DFT results

Compound & Space group & Theory & Result \\
\hline
YTiOsO6 & P312 & HSE06 & static dielectric constant κ 25.6 \\
MgMo$_{2}$N$_{3}$ & P6$_{3}$/mmc & linear response in r2SCAN & r2SCAN electron-phonon coupling strength 0.40 \\